DFT results

amorphous TiO2 with 4.1 OH per nm², tetraisopropoxohafnium adsorbed, 1.46 nm² cell, gas at 10 Pa
functional: transition-state theory on rev-vdW-DF2//r²SCAN+rVV10
remark: not checked against measurements; one patch of a glass that a learned potential made
log10(equilibrium coverage) of the molecularly adsorbed species at 250 °C, as a fraction of sites and with reactions neglected: 0.0

thermal ALD recipe for Rh on Rh(111) (Rh(acac)(cod)/purge/CH$_3$CH$_2$I/purge/H$_2$/purge), doses: 10 Pa for 2 s then 100 Pa for 10 s then 100 Pa for 10 s, with 5 s purges, acac: acetylacetonate, cod: 1,5-cyclooctadiene
functional: a mean-field microkinetic model on optB88-vdW//rev-vdW-DF2 (worse than guessing on published processes)
remark: this model missed its lab check; the model has no sink for the precursor's carbon, so any that stays limits growth; self-limited growth
net growth per cycle (GPC) of Rh at 400 °C: 1.7 atoms/nm²